First-principles data

HSE06-D3(BJ)//r2SCAN+rVV10 predicts that the etch step (*Ge)SiF3 + *Ge-F → *Ge + *Ge + SiF4(g) (SiF4 leaving, with a neighbour's F; once the site has reacted with 2 F2; Ge in place of three of the site's Si neighbours) on Si(100)-(2×1) slab fully F-capped at the dimers, one F per dimer atom (simulation cell with a 1.18 nm² cross-section parallel to the surface) (remark: r2SCAN+rVV10 missed its lab check on barriers) has an activation barrier of 0.62 eV and a reverse barrier (from the adsorbed products) of 1.19 eV. r2SCAN+rVV10 gives the reaction O-AlMe2* + N2O → O-AlMe(OMe)* + N2 (oxidant's insertion; following O-H* + AlMe3 → O-AlMe2* + CH4; the grafted Al is bonded to one O and one OH of the surface) on α-cristobalite SiO2(101) with 4.9 single silanols per nm² (1.63 nm² cell) (remark: not checked against measurements) an activation barrier (from the adsorbed state) of 1.69 eV, a transition-state energy (relative to the separated reactants) of 1.37 eV, a reverse barrier (from the adsorbed products) of 5.05 eV and an overall barrier (largest rise from any state to a later one, desorption included) of 1.69 eV.